DFT results

compound & case & method & remark & result \\
\hline
an O vacancy with added NH near the interface of monoclinic HfO2(001) on amorphous SiO2 & 2.0 Å into the amorphous SiO2 from interface 1 & HISS & one site in one model; includes a wider rearrangement of the stack; not checked against measurements & binding energy (positive if bound) relative to a free NH radical (Fermi level at the VBM of monoclinic HfO2) 5.01 eV \\
an O vacancy with added NH near the interface of amorphous SiO2 on amorphous InGaZnO4 & 1.6 Å into the amorphous SiO2 from interface 1 & HISS & one site in one model; the passivant doesn't stay bonded at the defect; not checked against measurements & BE relative to a free NH radical (positive = bound), charge state +2 initial and final 0.56 eV; Eb vs. free NH radical (EF = E_VBM of a-InGaZnO4, positive if bound) 0.56 eV \\
NH-decorated O vacancy near the interface of amorphous Al2O3 on a β-Ga2O3(-201) substrate & 1.1 Å deep in a-Al2O3, measured from interface 1 & r2SCAN & one site in one model; a lower structure may be missing; the passivant doesn't stay bonded at the defect; its depth differs with its charge; not checked against measurements & BE relative to a free NH radical (positive = bound), charge state +2 initial and final 2.85 eV; binding energy (positive if bound) relative to a free NH radical (Fermi level at the VBM of β-Ga2O3) 2.85 eV \\
single oxygen vacancy with an added NH unit near the amorphous Al2O3/amorphous InGaZnO4 heterointerface & 1.5 Å deep in a-InGaZnO4, measured from interface 1 & HSE06 & one site in one model; a nearby site is lower; a lower state of another sort isn't counted; a lower structure may be missing; the passivant doesn't stay bonded at the defect; includes a wider rearrangement of the stack; an unsure charge correction; not checked against measurements & Eb vs. free NH radical (EF = E_VBM of a-InGaZnO4, positive if bound) 10.08 eV; binding energy relative to an isolated NH radical (positive if bound) with the Fermi level at midgap of amorphous InGaZnO4 4.83 eV \\